Within PBEsol on rescaled r2SCAN geometries, the Cu-F complex (substitutional Cu and off-center substitutional F on two Al sites) in Al in Fm-3m, no. 225 (108-site supercell, 3.28 Å apart, on lattice sites 3.99 Å apart, sharing 2 host neighbours, F beside 3 Al) (remark: the same calculation in r2SCAN missed its lab check on indium's pairs in Cu and Ag; takes r2SCAN's k-mesh correction, which is too large for this functional; may include binding to the vacancy beside F; may not be converged with the k-mesh) is found to have a binding energy (positive for attraction) of 0.062 eV.
Interstitial H paired with Mo substituting for Cu in Cu in Fm-3m, no. 225 (108-site supercell, 1.80 Å apart, sharing 3 host neighbours, H beside 3 Cu) was studied in PBEsol on rescaled r2SCAN geometries (remark: not checked against measurements), where its binding energy (positive for attraction) equals -0.015 eV.